orthorhombic Ca-Mg-Cu compound CaMgCu (Pnma, no. 62)
functional: r²SCAN+rVV10
calculated density: 3.16 g/cm^3
energy above the lowest-energy combination of other phases: 25 meV atom⁻¹
crystal binding energy relative to isolated atoms: 2.81 eV atom⁻¹
DOS at EF: 0.49 per eV per atom

monoclinic BiTaF₆ (bismuth tantalum fluoride) (C2/m, no. 12)
functional: r²SCAN+rVV10
calculated density: 6.58 g/cm^3
energy above the lowest-energy combination of other phases: 105 meV atom⁻¹
crystal binding energy relative to isolated atoms: 4.98 eV atom⁻¹

Li2BeSe2 (I-42d)
functional: r²SCAN+rVV10
calculated density: 3.60 g/cm^3
crystal binding energy relative to isolated atoms: 3.67 eV atom⁻¹

tetragonal strontium thioaluminate (I422, no. 97)
functional: r2SCAN
calculated density: 2.71 g/cm^3
energy above the lowest-energy combination of other phases: 27 meV atom⁻¹
crystal binding energy relative to isolated atoms: 4.65 eV atom⁻¹

trigonal Be₇SiN₆ (P31m, no. 157)
functional: r2SCAN
calculated density: 2.87 g/cm^3
energy above the lowest-energy combination of other phases: 36 meV atom⁻¹
crystal binding energy relative to isolated atoms: 5.52 eV atom⁻¹

tetragonal Pt-Cd compound PtCd₃ (I4/mmm, no. 139)
functional: r2SCAN
calculated density: 11.97 g/cm^3
energy above the lowest-energy combination of other phases: 53 meV atom⁻¹
crystal binding energy relative to isolated atoms: 2.47 eV atom⁻¹
DOS at EF: 0.28 per eV per atom

orthorhombic (SCl₂)(Br₂) (Pmmn, no. 59)
functional: r²SCAN+rVV10
calculated density: 2.97 g/cm^3
energy above the lowest-energy combination of other phases: 45 meV atom⁻¹
crystal binding energy relative to isolated atoms: 1.88 eV atom⁻¹

cubic Li-Sc-Al compound LiScAl₂ (Fm3̄m, no. 225)
functional: r2SCAN
calculated density: 2.48 g/cm^3
energy above the lowest-energy combination of other phases: 143 meV atom⁻¹
crystal binding energy relative to isolated atoms: 3.45 eV atom⁻¹
DOS at EF: 0.29 per eV per atom

rhombohedral Li₃YF₆ (lithium yttrium fluoride) (R3, no. 146)
functional: r2SCAN
calculated density: 3.45 g/cm^3
energy above the lowest-energy combination of other phases: 92 meV atom⁻¹
crystal binding energy relative to isolated atoms: 5.02 eV atom⁻¹

tetragonal LAH (I4̄, no. 82)
functional: r2SCAN
calculated density: 0.68 g/cm^3
energy above the lowest-energy combination of other phases: 42 meV atom⁻¹
crystal binding energy relative to isolated atoms: 2.60 eV atom⁻¹
experiment: LiAlH4 (P21/c): cohesive energy 1472.7 kJ/mol (298 K); LiAlH4 (monoclinic, P21/c): density 0.92 g/cm³ (298 K)

orthorhombic Ra-Al-Sn compound Ra₃Al₂Sn₂ (Immm, no. 71)
functional: r2SCAN
calculated density: 5.96 g/cm^3
energy above the lowest-energy combination of other phases: -15 meV atom⁻¹
crystal binding energy relative to isolated atoms: 3.10 eV atom⁻¹
DOS at EF: 0.32 per eV per atom

PdCuAl4 (P4/mmm)
functional: r2SCAN
calculated density: 4.68 g/cm^3
energy above the lowest-energy combination of other phases: 16 meV atom⁻¹
crystal binding energy relative to isolated atoms: 4.15 eV atom⁻¹
DOS at EF: 0.32 per eV per atom